First-principles data

Calculations on a surface O atom (bonded to 2 Si; 2.3 Å below the surface's top heavy atom; one of 4 alike) of OCH3-functionalized α-cristobalite SiO2(101) (4.9 groups/nm²) with r2SCAN+rVV10 yield a distance from O to its nearest bonded Si neighbour of 1.61 Å and a d_max(O–Si) of 1.62 Å.